First-principles data

Calculations on the reaction AlH(CH3)2* → AlH(CH3)* + CH3* on Al/Ir-terminated IrAl(110) precovered with 9.8 F per nm² (1.02 nm² cell) with rev-vdW-DF2 (remark: this method missed its lab check on clean surfaces' barriers; the surface itself rearranges; the layer rearranges into a higher form than its reference, and a lower one may exist; an adsorbed state may be short-lived; the layer has a lower arrangement that the search missed; the saddle has no imaginary mode on a rigid slab; the search may have missed a lower arrangement of the layer; may include a further rebuilding of the surface) yield an activation barrier for the back reaction starting from separately adsorbed products of 0.63 eV.
With RPBE//rev-vdW-DF2, we obtain for the reaction Si3H8* → SiH3SiH2SiH2* + H* on Ni-terminated δ-Ni2Si(100) (axes b < a < c) precovered with 2.9 CH2CHCH2 per nm² (slab area 1.05 × 10⁻¹⁴ cm² per cell) (remark: the layer rearranges into a higher form than its reference, and a lower one may exist; an adsorbate has partly split) an activation barrier for the back reaction starting from separately adsorbed products of 0.43 eV.
Calculations on SiH3CH3* scission to SiH2CH3* + H* on Si-terminated IrSi (011) (axis convention b < a < c) precovered by 7.6 Si nm⁻² (slab area 1.57 × 10⁻¹⁴ cm² per cell) with RPBE//rev-vdW-DF2 yield an activation barrier for the back reaction starting from separately adsorbed products of 1.23 eV and an ETS − E(gas-phase reactant) of 0.55 eV.
With r²SCAN+rVV10//rev-vdW-DF2, we obtain for the reaction NiCl2* → NiCl* + Cl* on Al/Ni-terminated NiAl(110) precovered with 12.8 Al per nm² (0.94 nm² cell) (remark: the same calculation in rev-vdW-DF2 missed its lab check on clean surfaces' barriers; the surface itself rearranges) an activation barrier for the back reaction starting from separately adsorbed products of 0.44 eV.
With r²SCAN+rVV10//rev-vdW-DF2, we obtain for the reaction SiH3CH3* → CH3* + SiH3* on Si-terminated tetragonal MoSi2(112) precovered with 1.8 C6H6 per nm² (1.65 nm² cell) (remark: the same calculation in rev-vdW-DF2 missed its lab check on clean surfaces' barriers; an adsorbed state may be short-lived) an activation barrier for the back reaction starting from separately adsorbed products of 2.25 eV.
Calculations on the reaction AlH(CH3)2* → AlH(CH3)* + CH3* on the Al/Sc termination of Al3Sc(111) precovered by Cl at 8.6 per nm² (slab area 1.16 × 10⁻¹⁴ cm² per cell) with rev-vdW-DF2 (remark: this method missed its lab check on clean surfaces' barriers; an adsorbed state may be short-lived) yield an activation barrier for the back reaction starting from separately adsorbed products of 1.19 eV.
Calculations on the reaction H2O2* → 2 OH* on Ir(111) precovered with 1.9 hfac per nm² (1.61 nm² cell, hfac: hexafluoroacetylacetonate) with optB88-vdW//rev-vdW-DF2 (remark: the same calculation in rev-vdW-DF2 missed its lab check on clean surfaces' barriers; the layer rearranges into a higher form than its reference, and a lower one may exist; the saddle has no imaginary mode on a rigid slab; the saddle is mainly another motion than the bond's breaking) yield an activation barrier for the back reaction starting from separately adsorbed products of 2.26 eV.
Calculations on the reaction CoCl2* → CoCl* + Cl* on Al/Co-terminated CoAl(110) precovered with 6.6 CH3 per nm² (0.91 nm² cell) with r²SCAN+rVV10//rev-vdW-DF2 (remark: the same calculation in rev-vdW-DF2 missed its lab check on clean surfaces' barriers; the energy of spin polarization is rev-vdW-DF2's; the slab's lower magnetic state isn't used; may be off by tenths of an eV, from the treatment of spin) yield an activation barrier for the back reaction starting from separately adsorbed products of 1.05 eV.
Calculations on CH3OH* + F* → CH3O* + HF* on Rh(111) (9.9 F/nm² precoverage) (slab area 1.01 × 10⁻¹⁴ cm² per cell) with r²SCAN+rVV10//rev-vdW-DF2 (remark: the same calculation in rev-vdW-DF2 missed its lab check on clean surfaces' barriers; an adsorbed state may be short-lived; the slab's lower magnetic state isn't used) yield an activation barrier for the back reaction starting from separately adsorbed products of 1.39 eV.
Calculations on Si3H8* → SiH3SiH2SiH2* + H* on the Si-terminated CoSi2(111) surface with 1.3 iPr-amd/nm² preadsorbed (1.49 nm² cell, iPr-amd: N,N'-diisopropylacetamidinate) with RPBE//rev-vdW-DF2 yield an activation barrier for the back reaction starting from separately adsorbed products of 1.17 eV and an ETS − E(gas-phase reactant) of 1.85 eV.
Calculations on the elementary step SiH2I2* → SiH2I* + I* on the Si termination of tetragonal WSi2(112) at 12.9 nm⁻² O precoverage (slab area 1.24 × 10⁻¹⁴ cm² per cell) with r²SCAN+rVV10//rev-vdW-DF2 (remark: the same calculation in rev-vdW-DF2 missed its lab check on clean surfaces' barriers; the surface itself rearranges; may include a further rebuilding of the surface; only an estimate, as no saddle converged) yield an activation barrier for the back reaction starting from separately adsorbed products of 1.75 eV and an ETS − E(gas-phase reactant) of 0.87 eV.
With RPBE//rev-vdW-DF2, we obtain for the loss of one I atom from adsorbed CH3CH2I to the Mo(110) surface, leaving C2H5* and I*, at a (CH3)3CN precoverage of 2.9 per nm² (slab area 1.75 × 10⁻¹⁴ cm² per cell) an activation barrier for the back reaction starting from separately adsorbed products of 1.94 eV.
With RPBE//rev-vdW-DF2, we obtain for the reaction SiH3CH3* → CH3* + SiH3* on Si-terminated MnP-type RhSi(011) (axes b < a < c) precovered with 20.2 Rh per nm² (1.58 nm² cell) (remark: the path may rise further; only an estimate, as no saddle converged; further bonds break past the saddle) an activation barrier for the back reaction starting from separately adsorbed products of 1.49 eV and an ETS − E(gas-phase reactant) of -0.44 eV.
With RPBE//rev-vdW-DF2, we obtain for the loss of one O atom from adsorbed HCOOH to the Ru(10-15) surface, leaving CHOH* and O*, at a C2H5 precoverage of 5.9 per nm² (slab area 1.35 × 10⁻¹⁴ cm² per cell) (remark: the layer rearranges into a higher form than its reference, and a lower one may exist; the layer rearranges into a lower form than its reference; the layer has a lower arrangement that the search missed; the search may have missed a lower arrangement of the layer) an activation barrier for the back reaction starting from separately adsorbed products of 1.71 eV.
With optB88-vdW//rev-vdW-DF2, we obtain for the reaction Si3H8* → SiH3SiHSiH3* + H* on Ru/Si-terminated CsCl-type RuSi(110) precovered with 3.1 PF3 per nm² (0.97 nm² cell) (remark: the same calculation in rev-vdW-DF2 missed its lab check on clean surfaces' barriers; an adsorbate has partly split; an adsorbed state may be short-lived) an activation barrier for the back reaction starting from separately adsorbed products of 0.84 eV.
With optB88-vdW//rev-vdW-DF2, we obtain for cleavage of CO2* into CO* and O* on NiSi(111) with Ni/Si termination and 8.6 preadsorbed CO per nm² (slab area 1.16 × 10⁻¹⁴ cm² per cell) (remark: the same calculation in rev-vdW-DF2 missed its lab check on clean surfaces' barriers; the layer rearranges into a higher form than its reference, and a lower one may exist; the surface itself rearranges) an activation barrier for the back reaction starting from separately adsorbed products of 0.72 eV.